## Mg2AlNbO6 (R3), Si substituting for Al, 1 in 4
LDA results
total spin moment ms of the cell: 1 μ_B
maximum local spin moment: 0.212 μ_B

## stannite CCdTS, neutral vacancy on the Cd sublattice, supercell size: 32 atoms
r²SCAN results
remark: doubtful: the moment doesn't fit the electron count, so bands are partly filled on this k-mesh
total spin moment ms of the cell: 0.888 μ_B
maximum local spin moment: 0.056 μ_B